DFT results

Calculations on MgNiGe (space group #62) (single-crystalline, (110) top surface, I ∥ [001], specularity parameter p = 0 at all surfaces) with r2SCAN + a Boltzmann size-effect model (remark: not checked against measurements; its bulk resistivity comes from a calculation that missed its lab check) yield a square-wire resistivity at 295 K (5 nm wide) of 45.4 μΩ cm, a square-wire resistivity at 295 K (10 nm wide) of 31.3 μΩ cm and a square-wire resistivity at 295 K (20 nm wide) of 24.0 μΩ cm.
Calculations on SrAg2Si2 (space group I4/mmm) (averaged over orientations, single crystal with fully diffuse surfaces) with r2SCAN with spin–orbit coupling + a Boltzmann size-effect model (remark: not checked against measurements; its bulk resistivity comes from a calculation that missed its lab check) yield a square-wire resistivity at 295 K (5 nm wide) of 41.1 μΩ cm, a square-wire resistivity at 295 K (10 nm wide) of 25.7 μΩ cm, a square-wire resistivity at 295 K (20 nm wide) of 17.8 μΩ cm and a square-wire resistivity at 295 K (50 nm wide) of 13.2 μΩ cm.
Calculations on Zr2Si (space group I4/mcm) ((111) top surface, current in that plane and perpendicular to [10-1], single crystal with fully diffuse surfaces) with r2SCAN + a Boltzmann size-effect model (remark: not checked against measurements; its bulk resistivity comes from a calculation that missed its lab check) yield a square-wire resistivity at 295 K (5 nm wide) of 84.7 μΩ cm, a square-wire resistivity at 295 K (10 nm wide) of 55.9 μΩ cm and a square-wire resistivity at 295 K (20 nm wide) of 41.4 μΩ cm.
With r2SCAN + a Boltzmann size-effect model, we obtain for V2GaC (space group P63/mmc) (averaged over orientations, single crystal with fully diffuse surfaces) (remark: not checked against measurements; its bulk resistivity comes from a calculation that missed its lab check) a square-wire resistivity at 295 K (5 nm wide) of 52.4 μΩ cm, a square-wire resistivity at 295 K (10 nm wide) of 38.6 μΩ cm, a square-wire resistivity at 295 K (20 nm wide) of 31.8 μΩ cm and a square-wire resistivity at 295 K (50 nm wide) of 28.0 μΩ cm.
With r2SCAN + a Boltzmann size-effect model, we obtain for YNi₄B (space group #191) (single-crystalline, (112̄0) top surface, I ∥ [0001], specularity parameter p = 0 at all surfaces) (remark: not checked against measurements; its bulk resistivity comes from a calculation that missed its lab check) a square-wire resistivity at 295 K (5 nm wide) of 17.8 μΩ cm, a square-wire resistivity at 295 K (10 nm wide) of 13.8 μΩ cm and a square-wire resistivity at 295 K (20 nm wide) of 11.7 μΩ cm.
With r2SCAN + a Boltzmann size-effect model, we obtain for B19 WIr ((011) single crystal, in-plane transport perpendicular to [100], fully diffuse surface scattering (p = 0)) (remark: not checked against measurements; its bulk resistivity comes from a calculation that missed its lab check) a square-wire resistivity at 295 K (5 nm wide) of 28.2 μΩ cm, a square-wire resistivity at 295 K (10 nm wide) of 19.8 μΩ cm and a square-wire resistivity at 295 K (20 nm wide) of 15.6 μΩ cm.
With r2SCAN + a Boltzmann size-effect model, we obtain for B27 TiSi (single-crystalline, (001) top surface, I ∥ [010], specularity parameter p = 0 at all surfaces) (remark: not checked against measurements; its bulk resistivity comes from a calculation that missed its lab check) a square-wire resistivity at 295 K (5 nm wide) of 75.0 μΩ cm, a square-wire resistivity at 295 K (10 nm wide) of 47.9 μΩ cm and a square-wire resistivity at 295 K (20 nm wide) of 33.8 μΩ cm.
With r2SCAN + a Boltzmann size-effect model, we obtain for L12 Al₃Lu ((110) single crystal, in-plane transport perpendicular to [001], fully diffuse surface scattering (p = 0)) (remark: not checked against measurements; its bulk resistivity comes from a calculation that missed its lab check) a square-wire resistivity at 295 K (5 nm wide) of 28.1 μΩ cm, a square-wire resistivity at 295 K (10 nm wide) of 17.9 μΩ cm and a square-wire resistivity at 295 K (20 nm wide) of 12.4 μΩ cm.
With r2SCAN + a Boltzmann size-effect model, we obtain for Cu2HfIn (space group Fm-3m) ((111) top surface, current along [10-1], single crystal with fully diffuse surfaces) (remark: not checked against measurements; its bulk resistivity comes from a calculation that missed its lab check) a square-wire resistivity at 295 K (5 nm wide) of 41.2 μΩ cm, a square-wire resistivity at 295 K (10 nm wide) of 26.3 μΩ cm and a square-wire resistivity at 295 K (20 nm wide) of 19.1 μΩ cm.
With r2SCAN + a Boltzmann size-effect model, we obtain for YCu₂Si₂ (space group #139) (single-crystalline, (110) top surface, I ∥ [11̄0], specularity parameter p = 0 at all surfaces) (remark: not checked against measurements; its bulk resistivity comes from a calculation that missed its lab check) a square-wire resistivity at 295 K (5 nm wide) of 34.3 μΩ cm, a square-wire resistivity at 295 K (10 nm wide) of 22.2 μΩ cm and a square-wire resistivity at 295 K (20 nm wide) of 16.0 μΩ cm.
With r2SCAN + a Boltzmann size-effect model, we obtain for NiAs-type CuSn (space group P63/mmc) ((10-11) top surface, current in that plane and perpendicular to [-12-10], single crystal with fully diffuse surfaces) (remark: not checked against measurements; its bulk resistivity comes from a calculation that missed its lab check) a square-wire resistivity at 295 K (5 nm wide) of 27.2 μΩ cm, a square-wire resistivity at 295 K (10 nm wide) of 16.6 μΩ cm and a square-wire resistivity at 295 K (20 nm wide) of 11.3 μΩ cm.
Calculations on Ru₂B₃ (space group #194) ((0001) single crystal, in-plane transport perpendicular to [112̄0], fully diffuse surface scattering (p = 0)) with r2SCAN + a Boltzmann size-effect model (remark: not checked against measurements; its bulk resistivity comes from a calculation that missed its lab check) yield a square-wire resistivity at 295 K (5 nm wide) of 28.9 μΩ cm, a square-wire resistivity at 295 K (10 nm wide) of 16.4 μΩ cm and a square-wire resistivity at 295 K (20 nm wide) of 10.1 μΩ cm.
Calculations on Ni3Sn (space group Pmmn) ((001) top surface, current along [100], single crystal with fully diffuse surfaces, with the a axis shorter than b) with r2SCAN + a Boltzmann size-effect model (remark: not checked against measurements; its bulk resistivity comes from a calculation that missed its lab check) yield a square-wire resistivity at 295 K (5 nm wide) of 23.1 μΩ cm, a square-wire resistivity at 295 K (10 nm wide) of 14.9 μΩ cm and a square-wire resistivity at 295 K (20 nm wide) of 10.7 μΩ cm.
With r2SCAN + a Boltzmann size-effect model, we obtain for Pd₃In (space group #221) (single-crystalline, (001) top surface, I ∥ [100], specularity parameter p = 0 at all surfaces) (remark: not checked against measurements; its bulk resistivity comes from a calculation that missed its lab check) a square-wire resistivity at 295 K (5 nm wide) of 32.2 μΩ cm, a square-wire resistivity at 295 K (10 nm wide) of 21.4 μΩ cm and a square-wire resistivity at 295 K (20 nm wide) of 15.7 μΩ cm.
Calculations on MgIn₃ (space group #221) ((110) single crystal, in-plane transport perpendicular to [001], fully diffuse surface scattering (p = 0)) with r2SCAN + a Boltzmann size-effect model (remark: not checked against measurements; its bulk resistivity comes from a calculation that missed its lab check) yield a square-wire resistivity at 295 K (5 nm wide) of 25.1 μΩ cm, a square-wire resistivity at 295 K (10 nm wide) of 16.8 μΩ cm and a square-wire resistivity at 295 K (20 nm wide) of 12.4 μΩ cm.
With r2SCAN + a Boltzmann size-effect model, we obtain for Pt₇Cu (space group #225) (single-crystalline, (110) top surface, I ∥ [11̄0], specularity parameter p = 0 at all surfaces) (remark: not checked against measurements; its bulk resistivity comes from a calculation that missed its lab check) a square-wire resistivity at 295 K (5 nm wide) of 17.7 μΩ cm, a square-wire resistivity at 295 K (10 nm wide) of 14.1 μΩ cm and a square-wire resistivity at 295 K (20 nm wide) of 12.0 μΩ cm.
With r2SCAN + a Boltzmann size-effect model, we obtain for L21 Au₂ScAl ((001) single crystal, in-plane transport perpendicular to [110], fully diffuse surface scattering (p = 0)) (remark: not checked against measurements; its bulk resistivity comes from a calculation that missed its lab check; the phonons aren't converged; the lattice has imaginary phonons at 295 K in one or more functionals) a square-wire resistivity at 295 K (5 nm wide) of 65.1 μΩ cm, a square-wire resistivity at 295 K (10 nm wide) of 52.9 μΩ cm and a square-wire resistivity at 295 K (20 nm wide) of 47.3 μΩ cm.
Calculations on AgAuZn₂ (space group #225) ((001) single crystal, in-plane transport perpendicular to [110], fully diffuse surface scattering (p = 0)) with r2SCAN + a Boltzmann size-effect model (remark: not checked against measurements; its bulk resistivity comes from a calculation that missed its lab check) yield a square-wire resistivity at 295 K (5 nm wide) of 24.6 μΩ cm, a square-wire resistivity at 295 K (10 nm wide) of 15.3 μΩ cm and a square-wire resistivity at 295 K (20 nm wide) of 10.7 μΩ cm.
With r2SCAN + a Boltzmann size-effect model, we obtain for Ca₂Pd₃Ge (space group #166) (single-crystalline, (101̄0) top surface, I ∥ [1̄21̄0], specularity parameter p = 0 at all surfaces) (remark: not checked against measurements; its bulk resistivity comes from a calculation that missed its lab check) a square-wire resistivity at 295 K (5 nm wide) of 67.1 μΩ cm, a square-wire resistivity at 295 K (10 nm wide) of 42.8 μΩ cm and a square-wire resistivity at 295 K (20 nm wide) of 30.0 μΩ cm.
Calculations on CaNi₂Si₂ (space group #139) ((110) single crystal, in-plane transport perpendicular to [11̄1], fully diffuse surface scattering (p = 0)) with r2SCAN + a Boltzmann size-effect model (remark: not checked against measurements; its bulk resistivity comes from a calculation that missed its lab check) yield a square-wire resistivity at 295 K (5 nm wide) of 32.8 μΩ cm, a square-wire resistivity at 295 K (10 nm wide) of 22.6 μΩ cm and a square-wire resistivity at 295 K (20 nm wide) of 17.6 μΩ cm.
With r2SCAN + a Boltzmann size-effect model, we obtain for LiPd2Sn (space group Fm-3m) ((111) top surface, current along [10-1], single crystal with fully diffuse surfaces) (remark: not checked against measurements; its bulk resistivity comes from a calculation that missed its lab check; the phonons aren't converged; the lattice has imaginary phonons at 295 K in one or more functionals) a square-wire resistivity at 295 K (5 nm wide) of 27.0 μΩ cm, a square-wire resistivity at 295 K (10 nm wide) of 18.1 μΩ cm and a square-wire resistivity at 295 K (20 nm wide) of 13.5 μΩ cm.
Calculations on SrCu₂Si₂ (space group #139) ((110) single crystal, in-plane transport perpendicular to [11̄1], fully diffuse surface scattering (p = 0)) with r2SCAN + a Boltzmann size-effect model (remark: not checked against measurements; its bulk resistivity comes from a calculation that missed its lab check) yield a square-wire resistivity at 295 K (5 nm wide) of 36.5 μΩ cm, a square-wire resistivity at 295 K (10 nm wide) of 23.3 μΩ cm and a square-wire resistivity at 295 K (20 nm wide) of 16.6 μΩ cm.
With r2SCAN + a Boltzmann size-effect model, we obtain for TaPd₂ (space group #71) (single-crystalline, (111) top surface, I ∥ [11̄0], specularity parameter p = 0 at all surfaces) (remark: not checked against measurements; its bulk resistivity comes from a calculation that missed its lab check) a square-wire resistivity at 295 K (5 nm wide) of 27.3 μΩ cm, a square-wire resistivity at 295 K (10 nm wide) of 20.1 μΩ cm and a square-wire resistivity at 295 K (20 nm wide) of 16.3 μΩ cm.
Calculations on Mg₂Ni₃Si Laves phase (orientation-averaged, single crystal, diffuse surface scattering (p = 0)) with r2SCAN + a Boltzmann size-effect model (remark: not checked against measurements; its bulk resistivity comes from a calculation that missed its lab check) yield a square-wire resistivity at 295 K (5 nm wide) of 66.6 μΩ cm, a square-wire resistivity at 295 K (10 nm wide) of 42.3 μΩ cm, a square-wire resistivity at 295 K (20 nm wide) of 29.8 μΩ cm and a square-wire resistivity at 295 K (50 nm wide) of 22.3 μΩ cm.
Calculations on LuSi (space group #63) ((010) single crystal, in-plane transport perpendicular to [001], fully diffuse surface scattering (p = 0)) with r2SCAN + a Boltzmann size-effect model (remark: not checked against measurements; its bulk resistivity comes from a calculation that missed its lab check) yield a square-wire resistivity at 295 K (5 nm wide) of 168 μΩ cm, a square-wire resistivity at 295 K (10 nm wide) of 108 μΩ cm and a square-wire resistivity at 295 K (20 nm wide) of 79.0 μΩ cm.
With r2SCAN + a Boltzmann size-effect model, we obtain for Li₂IrIn (space group #216) ((001) single crystal, in-plane transport perpendicular to [110], fully diffuse surface scattering (p = 0)) (remark: not checked against measurements; its bulk resistivity comes from a calculation that missed its lab check) a square-wire resistivity at 295 K (5 nm wide) of 28.3 μΩ cm, a square-wire resistivity at 295 K (10 nm wide) of 18.2 μΩ cm and a square-wire resistivity at 295 K (20 nm wide) of 12.8 μΩ cm.
With r2SCAN + a Boltzmann size-effect model, we obtain for YNi₄Si (space group #65) (upper face (101), I along [101̄], single grain, diffuse surfaces (p = 0), lattice parameters with a less than b) (remark: not checked against measurements; its bulk resistivity comes from a calculation that missed its lab check) a square-wire resistivity at 295 K (5 nm wide) of 45.6 μΩ cm, a square-wire resistivity at 295 K (10 nm wide) of 31.4 μΩ cm and a square-wire resistivity at 295 K (20 nm wide) of 24.2 μΩ cm.
Calculations on MgAg2Cd (space group Fm-3m) ((110) top surface, current in that plane and perpendicular to [1-10], single crystal with fully diffuse surfaces) with r2SCAN + a Boltzmann size-effect model (remark: not checked against measurements; its bulk resistivity comes from a calculation that missed its lab check) yield a square-wire resistivity at 295 K (5 nm wide) of 20.9 μΩ cm, a square-wire resistivity at 295 K (10 nm wide) of 12.8 μΩ cm and a square-wire resistivity at 295 K (20 nm wide) of 8.59 μΩ cm.
With r2SCAN + a Boltzmann size-effect model, we obtain for YPd (space group #63) (single-crystalline, (001) top surface, I ∥ [100], specularity parameter p = 0 at all surfaces) (remark: not checked against measurements; its bulk resistivity comes from a calculation that missed its lab check) a square-wire resistivity at 295 K (5 nm wide) of 29.2 μΩ cm, a square-wire resistivity at 295 K (10 nm wide) of 22.1 μΩ cm and a square-wire resistivity at 295 K (20 nm wide) of 18.5 μΩ cm.
Calculations on ScNi2Si2 (space group I4/mmm) ((110) top surface, current along [1-10], single crystal with fully diffuse surfaces) with r2SCAN + a Boltzmann size-effect model (remark: not checked against measurements; its bulk resistivity comes from a calculation that missed its lab check) yield a square-wire resistivity at 295 K (5 nm wide) of 40.7 μΩ cm, a square-wire resistivity at 295 K (10 nm wide) of 31.1 μΩ cm and a square-wire resistivity at 295 K (20 nm wide) of 25.9 μΩ cm.
With r2SCAN + a Boltzmann size-effect model, we obtain for α-Ti₃SiC₂ (single-crystalline, (0001) top surface, I ∥ [112̄0], specularity parameter p = 0 at all surfaces) (remark: not checked against measurements; its bulk resistivity comes from a calculation that missed its lab check) a square-wire resistivity at 295 K (5 nm wide) of 44.3 μΩ cm, a square-wire resistivity at 295 K (10 nm wide) of 30.5 μΩ cm and a square-wire resistivity at 295 K (20 nm wide) of 23.6 μΩ cm.
With r2SCAN + a Boltzmann size-effect model, we obtain for CrB-type ScSi (single-crystalline, (110) top surface, I ∥ [001], specularity parameter p = 0 at all surfaces) (remark: not checked against measurements; its bulk resistivity comes from a calculation that missed its lab check) a square-wire resistivity at 295 K (5 nm wide) of 16.4 μΩ cm, a square-wire resistivity at 295 K (10 nm wide) of 12.6 μΩ cm and a square-wire resistivity at 295 K (20 nm wide) of 10.6 μΩ cm.